Computed values

B2 AlCo, neutral Co vacancy, cell size N_atoms = 32 by PBEsol (remark: doubtful: the average over energy may be far from the value at the Fermi level itself, and can even change the other way) → density of states within about 0.4 eV of the Fermi level 0.444 states/eV per atom
C11b NbSi₂ by PBEsol → density of states within about 0.4 eV of the Fermi level 0.342 states/eV per atom
bcc Ta, substitutional Au atom, 1 in every 32 substituted by r2SCAN → density of states within about 0.4 eV of the Fermi level 1.115 states/eV per atom
ordered Hf₀.₅Zr₀.₅N (space group #164) by r2SCAN → density of states within about 0.4 eV of the Fermi level 0.248 states/eV per atom
orthorhombic PdSi, neutral Pd self-interstitial, cell size N_atoms = 32 by LAK → density of states within about 0.4 eV of the Fermi level 0.253 states/eV per atom
ordered Zr₀.₅Ti₀.₅Si₂ (space group #6) by LDA → density of states within about 0.4 eV of the Fermi level 0.298 states/eV per atom
hexagonal NiTe by PBEsol → density of states within about 0.4 eV of the Fermi level 0.629 states/eV per atom
C15 Ir₂Y (space group #227), Zr-for-Y substitution, with 12.5% zirconium by PBEsol (remark: doubtful: the average over energy may be far from the value at the Fermi level itself, and can even change the other way) → density of states within about 0.4 eV of the Fermi level 0.735 states/eV per atom
WTe2 (space group Pmn21), Cl substituting for Te (site 3 of 4), 1 in 16 by optB88-vdW → density of states within about 0.4 eV of the Fermi level 0.294 states/eV per atom
NiAl (space group R-3m), Co substituting for Ni, 1 in 16 by PBE → density of states within about 0.4 eV of the Fermi level 0.553 states/eV per atom
ReMoS₂Te₂ (space group #44), neutral Te self-interstitial, cell size N_atoms = 24 by r2SCAN → density of states within about 0.4 eV of the Fermi level 0.315 states/eV per atom
Ti2V2Mn2FeCo (space group P4mm) by r2SCAN → density of states within about 0.4 eV of the Fermi level 0.518 states/eV per atom, spin polarisation near the Fermi level 37.53 %, largest spin moment on one atom 1.169 μB